First-principles data

Q: What does r2SCAN give for cubic MgInGa4O8 in F-43m?
A: The average volume per atom is 11.2 A^3/atom.

Q: What does WC give for nickel replacing vanadium (Ni_{V}) in AlB2-type VB2 in P6/mmm (1 in 8) (remark: doubtful: it includes the strain energy of another functional's geometry)?
A: The substitution energy E_sub is 2.98 eV.